Simulation summary

formula  symmetry  system  functional  energy of substitution [eV]
ordered Mg0.6Zn0.4O  I4/mmm  Cd-on-Mg substitution (Cd_Mg) (site 1 of 2), 1-in-15 replacement  PET-OMAD-S (machine-learned potential)  4.1